Relaxed structures from a DFT study of Si on Ga's site at the P core of the 90° Shockley partial in GaP (F-43m)

They can include metastable forms and reference structures, such as a clean host or a free molecule. Learned potentials proposed many of the starting structures, and made any amorphous part.

The defect in the dipole's cell (Ga287P288Si, charge +1), relaxed in r2SCAN:
576
Lattice="18.8726 -18.9398 0.0166 21.1277 18.9398 -0.0294 0 0 15.4207" pbc="T T T"
P 10.553 -9.881 0.013
P 17.275 -9.855 0.007
P 23.923 -9.831 0.006
Ga 19.505 -9.066 0.008
P 19.543 -6.704 0.01
P 26.159 -6.707 0.013
Ga 8.267 -5.896 0.011
Ga 15.096 -5.912 0.004
Ga 21.772 -5.908 0.009
Ga 28.372 -5.947 0.032
P 28.425 -3.595 0.036
P 8.18 -3.527 0.011
P 15.218 -3.546 0.005
P 21.892 -3.549 0.01
Ga 3.663 -2.761 0.004
Ga 17.491 -2.762 0.01
Ga 24.123 -2.744 -0.001
P 3.333 -0.399 0.045
P 17.809 -0.409 0.012
P 24.401 -0.395 0.004
Ga 20.05 0.409 0
P 27.05 2.713 0.004
P 34.079 2.713 -0.006
P 20.328 2.762 0.006
P 13.797 2.894 0
Ga 29.373 3.406 0.049
Ga 16.004 3.612 0.003
Ga 22.576 3.561 0.005
P 29.422 5.818 0.013
P 22.68 5.923 0.003
P 16.07 5.952 0.007
Ga 18.281 6.726 0
Ga 24.923 6.703 0.006
Ga 31.662 6.657 -0.014
P 11.668 9.066 -0.009
P 18.297 9.078 -0.003
P 24.955 9.071 -0.003
Ga 13.876 9.834 0.014
Ga 20.509 9.87 -0.01
Ga 27.194 9.85 0.001
P 13.849 12.183 0.041
P 20.468 12.231 -0.02
P 27.168 12.226 -0.013
Ga 16.052 12.957 -0.022
Ga 22.683 13.02 -0.02
Ga 7.585 0.421 0.06
Ga 30.627 -2.878 0.18
Ga 13.404 0.597 0.21
P 31.224 -0.604 0.677
Ga 11.125 0.605 1.339
P 33.299 -0.597 1.606
P 11.763 -3.441 1.803
P 10.547 2.847 1.836
P 16.332 -16.169 1.921
Ga 18.544 -15.364 1.93
P 18.43 -13.007 1.931
P 25.041 -12.972 1.918
Ga 13.905 -12.263 1.933
Ga 20.643 -12.215 1.933
P 13.906 -9.873 1.931
P 20.613 -9.856 1.933
P 27.218 -9.849 1.923
Ga 16.15 -9.075 1.937
Ga 22.825 -9.059 1.936
Ga 29.438 -9.128 1.933
Ga 9.437 -9.05 1.943
P 29.432 -6.8 1.94
P 16.193 -6.7 1.944
P 22.856 -6.704 1.937
P 9.449 -6.648 1.934
Ga 18.441 -5.917 1.941
Ga 25.072 -5.922 1.937
Ga 11.706 -5.837 1.878
P 18.564 -3.552 1.948
P 25.16 -3.566 1.934
P 4.827 -3.536 1.941
Ga 33.745 -2.909 1.905
Ga 14.109 -2.718 1.913
Ga 20.814 -2.75 1.938
P 21.082 -0.393 1.945
P 27.624 -0.441 1.883
Ga 23.331 0.415 1.918
Ga 37.801 0.417 1.886
P 4.074 2.77 1.919
P 17.032 2.768 1.933
P 23.673 2.765 1.936
Ga 32.825 3.423 1.912
Ga 25.96 3.531 1.935
Ga 6.237 3.626 1.891
Ga 19.256 3.563 1.935
Ga 12.715 3.686 1.911
P 32.785 5.829 1.909
P 19.358 5.922 1.93
P 26.042 5.903 1.935
P 12.761 6.008 1.93
Ga 28.308 6.649 1.946
Ga 14.98 6.729 1.931
Ga 21.582 6.718 1.929
Ga 8.364 6.758 1.881
P 28.334 9.049 1.927
P 14.984 9.07 1.937
P 21.613 9.082 1.922
Ga 17.191 9.852 1.924
Ga 23.841 9.872 1.922
P 17.152 12.204 1.915
P 23.812 12.239 1.912
Ga 19.351 13.005 1.909
Ga 26.042 13.033 1.916
P 19.238 15.363 1.888
Ga 21.432 16.168 1.891
P 21.154 18.533 1.896
Ga 31.627 -6.05 2.022
Ga 27.373 -2.798 1.952
Ga 7.057 -2.705 1.974
P 14.587 -0.388 1.985
Ga 4.443 0.418 1.97
Ga 16.808 0.413 1.952
P 30.474 2.633 2.034
P 31.587 -3.719 2.121
P 6.737 -0.342 2.093
Ga 29.805 0.345 2.306
P 11.315 -0.36 3.57
P 36.625 -0.41 3.733
Ga 34.32 0.386 3.655
P 12.812 -6.642 3.837
P 34.845 -3.616 3.846
Ga 10.735 -2.67 3.78
Ga 1.093 0.412 3.84
Ga 26.588 0.378 3.789
P 34.055 2.733 3.811
P 13.743 2.782 3.825
P 7.287 2.892 3.838
Ga 36.3 3.55 3.81
Ga 9.477 3.683 3.783
P 9.465 6.013 3.804
Ga 31.673 6.664 3.845
P 24.973 9.092 3.849
Ga 20.498 9.859 3.849
Ga 27.218 9.885 3.848
P 20.46 12.22 3.838
P 27.219 12.279 3.838
Ga 16.054 12.969 3.847
Ga 22.674 13.01 3.837
P 22.556 15.371 3.824
Ga 18.129 16.174 3.805
P 19.654 -16.171 3.858
Ga 21.852 -15.364 3.862
P 15.068 -13.025 3.854
P 21.745 -13.012 3.861
Ga 17.3 -12.228 3.857
Ga 23.944 -12.215 3.858
P 10.557 -9.876 3.867
P 17.277 -9.863 3.861
P 23.908 -9.868 3.862
Ga 19.506 -9.072 3.862
Ga 26.114 -9.1 3.854
Ga 12.79 -9.039 3.852
P 26.115 -6.764 3.863
P 19.546 -6.71 3.864
Ga 28.334 -6.08 3.865
Ga 15.079 -5.884 3.869
Ga 21.772 -5.911 3.864
Ga 8.336 -5.799 3.867
P 28.322 -3.765 3.858
P 21.888 -3.552 3.866
P 15.173 -3.509 3.881
P 8.354 -3.378 3.87
Ga 3.639 -2.772 3.858
Ga 24.115 -2.757 3.861
Ga 17.467 -2.747 3.875
P 3.328 -0.408 3.863
P 17.782 -0.393 3.92
P 24.368 -0.401 3.856
Ga 13.53 0.415 3.907
Ga 20.041 0.411 3.891
P 27.061 2.715 3.884
P 20.331 2.765 3.865
Ga 15.956 3.56 3.856
Ga 22.579 3.566 3.861
P 29.422 5.847 3.903
P 16.045 5.916 3.858
P 22.688 5.932 3.857
Ga 18.261 6.703 3.856
Ga 24.933 6.717 3.856
Ga 11.672 6.761 3.855
P 11.666 9.089 3.86
P 18.285 9.059 3.85
Ga 13.889 9.809 3.876
P 13.875 12.141 3.903
Ga 29.394 3.453 3.957
Ga 30.443 -2.924 4.062
Ga 7.707 0.593 4.065
P 29.868 -0.62 4.588
Ga 9.982 0.604 5.206
P 27.82 -0.594 5.547
P 33.464 -0.463 5.62
Ga 37.736 0.403 5.684
P 10.521 2.847 5.694
Ga 8.369 6.752 5.747
P 19.233 15.374 5.744
Ga 21.43 16.177 5.749
P 21.133 18.542 5.722
P 16.306 -16.176 5.772
Ga 18.527 -15.376 5.783
P 18.42 -13.015 5.788
P 25.041 -12.971 5.797
Ga 13.945 -12.221 5.783
Ga 20.636 -12.223 5.79
P 20.607 -9.863 5.792
P 13.926 -9.845 5.777
P 27.22 -9.849 5.783
Ga 16.167 -9.062 5.787
Ga 22.819 -9.067 5.788
Ga 29.436 -9.107 5.806
Ga 9.438 -9.048 5.795
P 29.431 -6.774 5.812
P 16.207 -6.695 5.786
P 22.848 -6.714 5.794
P 9.449 -6.648 5.795
Ga 31.64 -6.048 5.839
Ga 18.453 -5.912 5.792
Ga 25.064 -5.948 5.792
Ga 11.704 -5.837 5.783
P 4.809 -3.559 5.778
P 25.137 -3.597 5.798
P 18.58 -3.55 5.794
P 11.755 -3.437 5.785
Ga 27.349 -2.899 5.77
Ga 33.738 -2.825 5.756
Ga 7.031 -2.726 5.78
Ga 14.078 -2.696 5.832
Ga 20.832 -2.749 5.801
P 21.128 -0.395 5.806
Ga 4.324 0.423 5.805
Ga 16.682 0.413 5.847
Ga 23.37 0.419 5.799
P 4.07 2.779 5.777
P 17.015 2.763 5.79
P 23.671 2.771 5.794
Ga 25.944 3.547 5.787
Ga 32.922 3.533 5.782
Ga 6.244 3.627 5.791
Ga 12.724 3.606 5.753
Ga 19.248 3.556 5.79
P 19.353 5.918 5.785
P 26.039 5.916 5.788
P 32.843 5.903 5.768
P 12.751 5.952 5.771
Ga 14.967 6.704 5.787
Ga 21.58 6.712 5.784
Ga 28.296 6.686 5.808
P 14.983 9.045 5.799
P 21.611 9.076 5.777
P 28.328 9.072 5.785
Ga 17.189 9.838 5.777
Ga 23.839 9.862 5.776
P 17.157 12.189 5.768
P 23.806 12.228 5.764
Ga 19.35 13.012 5.762
Ga 26.035 13.016 5.762
P 31.615 -3.713 5.907
P 6.537 -0.393 5.857
P 14.378 -0.337 5.947
P 30.688 2.695 5.886
Ga 31.319 0.398 6.111
P 9.796 -0.383 7.426
Ga 34.54 0.358 7.535
Ga 10.412 -2.696 7.63
P 36.755 -0.419 7.642
Ga 9.487 3.652 7.638
P 19.646 -16.171 7.712
Ga 21.846 -15.365 7.72
P 15.073 -13.016 7.714
P 21.75 -13.006 7.718
Ga 17.302 -12.22 7.719
Ga 23.943 -12.178 7.714
P 10.559 -9.869 7.725
P 17.278 -9.853 7.719
P 23.923 -9.83 7.717
Ga 12.8 -9.062 7.709
Ga 19.509 -9.064 7.721
Ga 26.137 -9.055 7.71
P 12.84 -6.679 7.692
P 19.551 -6.699 7.724
P 26.161 -6.704 7.721
Ga 8.268 -5.896 7.723
Ga 15.1 -5.908 7.717
Ga 21.781 -5.904 7.726
Ga 28.378 -5.949 7.733
P 28.441 -3.587 7.734
P 34.824 -3.639 7.686
P 8.181 -3.526 7.723
P 15.222 -3.543 7.718
P 21.913 -3.541 7.732
Ga 3.662 -2.761 7.715
Ga 17.497 -2.758 7.726
Ga 24.154 -2.746 7.736
P 17.819 -0.406 7.728
P 24.539 -0.399 7.663
Ga 1.067 0.408 7.706
Ga 20.066 0.409 7.726
Ga 26.848 0.389 7.651
P 27.107 2.736 7.687
P 34.081 2.704 7.69
P 7.33 2.791 7.699
P 20.331 2.764 7.719
P 13.792 2.896 7.711
Ga 16.002 3.613 7.714
Ga 22.579 3.563 7.722
Ga 36.301 3.559 7.686
P 22.681 5.924 7.715
P 29.431 5.854 7.726
P 9.46 5.986 7.67
P 16.067 5.953 7.717
Ga 11.671 6.731 7.698
Ga 18.278 6.728 7.712
Ga 24.926 6.7 7.719
Ga 31.676 6.674 7.701
P 11.666 9.066 7.709
P 18.295 9.08 7.709
P 24.956 9.069 7.708
Ga 13.882 9.809 7.726
Ga 20.507 9.873 7.703
Ga 27.194 9.853 7.714
P 13.863 12.148 7.748
P 20.467 12.233 7.692
P 27.168 12.228 7.699
Ga 16.054 12.955 7.69
Ga 22.683 13.022 7.692
P 22.573 15.384 7.678
Ga 18.121 16.154 7.676
P 3.33 -0.399 7.756
Ga 7.586 0.423 7.776
Ga 29.421 3.461 7.773
Ga 30.661 -2.888 7.88
Ga 13.404 0.599 7.917
P 31.29 -0.605 8.28
Ga 11.115 0.606 9.064
P 33.321 -0.589 9.304
P 11.763 -3.442 9.514
P 10.545 2.849 9.55
P 16.325 -16.17 9.633
Ga 18.539 -15.365 9.642
P 18.43 -13.007 9.644
P 25.04 -12.969 9.63
Ga 13.908 -12.263 9.644
Ga 20.644 -12.212 9.645
P 13.91 -9.873 9.642
P 20.619 -9.852 9.646
P 27.215 -9.844 9.635
Ga 16.153 -9.073 9.649
Ga 22.833 -9.051 9.648
Ga 29.431 -9.122 9.649
P 9.45 -6.647 9.646
Ga 11.706 -5.838 9.59
Ga 33.746 -2.895 9.629
Ga 14.107 -2.719 9.623
P 21.157 -0.391 9.643
Ga 23.446 0.404 9.627
Ga 37.768 0.413 9.59
P 4.073 2.771 9.63
P 17.031 2.771 9.643
P 23.697 2.76 9.637
Ga 32.826 3.414 9.62
Ga 6.235 3.629 9.604
Ga 19.256 3.566 9.645
Ga 12.713 3.686 9.625
P 32.792 5.824 9.618
P 19.357 5.924 9.64
P 26.054 5.89 9.638
P 12.761 6.008 9.642
Ga 14.981 6.724 9.646
Ga 21.582 6.719 9.641
Ga 8.362 6.761 9.594
P 21.613 9.083 9.633
P 28.334 9.053 9.64
Ga 17.191 9.853 9.638
Ga 23.841 9.871 9.633
P 17.152 12.206 9.629
P 23.812 12.239 9.623
Ga 19.351 13.009 9.62
Ga 26.042 13.034 9.628
P 19.239 15.366 9.602
Ga 21.431 16.172 9.603
P 21.133 18.535 9.6
Ga 9.439 -9.049 9.658
P 29.419 -6.788 9.659
P 16.198 -6.697 9.655
P 22.872 -6.694 9.651
Ga 31.632 -6.108 9.715
Ga 18.448 -5.912 9.653
Ga 25.09 -5.907 9.651
P 25.214 -3.55 9.669
P 4.826 -3.536 9.652
P 18.578 -3.546 9.66
Ga 27.438 -2.771 9.672
Ga 7.056 -2.704 9.686
Ga 20.834 -2.743 9.657
P 14.582 -0.387 9.695
P 27.713 -0.424 9.657
Ga 4.44 0.418 9.681
Ga 16.805 0.417 9.66
P 30.486 2.633 9.732
Ga 25.984 3.511 9.652
Ga 28.313 6.656 9.666
P 14.987 9.063 9.654
P 31.591 -3.778 9.836
P 6.735 -0.341 9.805
Ga 29.919 0.313 9.921
P 11.32 -0.364 11.286
Ga 34.288 0.364 11.409
P 12.812 -6.645 11.548
Ga 10.734 -2.672 11.491
P 36.617 -0.408 11.457
Ga 1.08 0.412 11.546
P 34.041 2.719 11.527
P 13.743 2.781 11.537
P 7.287 2.893 11.549
Ga 36.285 3.54 11.525
Ga 9.476 3.686 11.497
P 9.465 6.016 11.514
P 20.46 12.221 11.549
Ga 22.673 13.012 11.547
P 22.556 15.373 11.535
Ga 18.13 16.182 11.519
P 19.653 -16.168 11.569
Ga 21.852 -15.359 11.573
P 15.064 -13.032 11.566
P 21.751 -13.004 11.572
Ga 17.296 -12.23 11.57
Ga 23.951 -12.2 11.57
P 10.558 -9.884 11.578
P 17.279 -9.864 11.571
P 23.924 -9.847 11.574
Ga 19.509 -9.069 11.573
Ga 26.132 -9.064 11.568
Ga 12.789 -9.043 11.563
P 19.555 -6.706 11.575
P 26.149 -6.716 11.581
Ga 28.367 -5.998 11.592
Ga 15.078 -5.884 11.578
Ga 21.784 -5.902 11.578
Ga 8.335 -5.799 11.579
P 28.444 -3.643 11.621
P 34.842 -3.607 11.566
P 15.173 -3.508 11.589
P 21.915 -3.544 11.579
P 8.353 -3.378 11.581
Ga 3.638 -2.77 11.569
Ga 17.467 -2.745 11.58
Ga 24.15 -2.739 11.595
P 3.317 -0.407 11.569
P 17.795 -0.392 11.617
P 24.461 -0.394 11.582
Ga 13.531 0.414 11.62
Ga 20.064 0.409 11.577
P 27.071 2.715 11.603
P 20.339 2.764 11.568
Ga 15.956 3.561 11.569
Ga 22.591 3.558 11.567
P 29.427 5.834 11.612
P 16.046 5.916 11.573
P 22.692 5.925 11.562
Ga 18.261 6.703 11.567
Ga 24.938 6.709 11.562
Ga 31.674 6.652 11.557
Ga 11.672 6.763 11.566
P 11.666 9.093 11.57
P 18.286 9.06 11.561
P 24.975 9.086 11.555
Ga 13.891 9.806 11.591
Ga 20.499 9.86 11.56
Ga 27.218 9.884 11.562
P 13.876 12.138 11.616
P 27.219 12.278 11.55
Ga 16.053 12.977 11.559
Si 30.565 -2.903 11.681
P 30.936 -0.754 11.695
Ga 26.741 0.351 11.686
Ga 29.386 3.433 11.663
Ga 7.708 0.594 11.777
Ga 9.979 0.603 12.915
P 33.499 -0.428 13.445
Ga 37.734 0.401 13.403
P 10.522 2.846 13.404
P 21.132 18.543 13.437
P 16.302 -16.177 13.486
Ga 18.524 -15.375 13.493
P 18.421 -13.014 13.499
P 25.043 -12.967 13.507
Ga 13.928 -12.24 13.494
Ga 20.638 -12.218 13.5
P 13.918 -9.859 13.487
P 20.613 -9.857 13.502
P 27.223 -9.841 13.494
Ga 9.437 -9.053 13.504
Ga 16.16 -9.07 13.496
Ga 22.827 -9.054 13.499
Ga 29.436 -9.098 13.514
P 29.43 -6.763 13.527
P 9.448 -6.652 13.504
P 16.203 -6.7 13.494
P 22.866 -6.698 13.505
Ga 31.632 -6.029 13.541
Ga 18.449 -5.915 13.499
Ga 25.084 -5.907 13.51
Ga 11.703 -5.839 13.493
P 4.808 -3.559 13.488
P 18.574 -3.553 13.498
P 25.21 -3.56 13.511
P 11.755 -3.439 13.495
Ga 20.826 -2.751 13.5
Ga 33.74 -2.777 13.466
Ga 7.029 -2.724 13.491
Ga 14.077 -2.696 13.54
Ga 27.406 -2.686 13.541
P 21.12 -0.397 13.501
P 27.925 -0.43 13.54
Ga 4.319 0.422 13.511
Ga 16.686 0.411 13.547
Ga 23.364 0.411 13.491
P 4.07 2.78 13.486
P 17.018 2.761 13.498
P 23.672 2.766 13.501
Ga 25.947 3.548 13.507
Ga 32.881 3.48 13.496
Ga 6.243 3.63 13.501
Ga 12.726 3.604 13.464
Ga 19.252 3.553 13.494
P 19.356 5.916 13.493
P 26.037 5.916 13.499
P 32.826 5.866 13.482
P 12.752 5.95 13.48
Ga 14.967 6.707 13.502
Ga 21.583 6.709 13.49
Ga 28.297 6.674 13.517
Ga 8.37 6.758 13.457
P 14.982 9.051 13.516
P 21.612 9.073 13.485
P 28.329 9.063 13.495
Ga 17.19 9.839 13.488
Ga 23.84 9.859 13.483
P 17.156 12.19 13.477
P 23.807 12.226 13.473
Ga 19.349 13.013 13.472
Ga 26.034 13.016 13.472
P 19.234 15.375 13.454
Ga 21.43 16.179 13.46
P 31.583 -3.671 13.554
P 6.529 -0.391 13.564
P 30.641 2.612 13.582
P 14.382 -0.337 13.656
Ga 31.192 0.28 13.78
P 9.792 -0.383 15.129
Ga 10.41 -2.694 15.338
Ga 26.671 0.354 15.307
Ga 34.58 0.383 15.305
Ga 9.488 3.652 15.346
P 19.648 -16.172 15.421
Ga 21.846 -15.365 15.429
P 15.071 -13.014 15.425
P 21.75 -13.006 15.427
Ga 17.301 -12.22 15.428
Ga 23.943 -12.178 15.424
Ga 12.794 -9.069 15.417
Ga 26.136 -9.055 15.421
P 12.837 -6.685 15.401
P 34.819 -3.64 15.382
P 36.779 -0.418 15.381
Ga 1.073 0.408 15.416
P 7.331 2.791 15.407
Ga 36.299 3.564 15.398
P 9.462 5.987 15.377
Ga 11.674 6.731 15.405
P 22.574 15.382 15.387
Ga 18.117 16.154 15.384
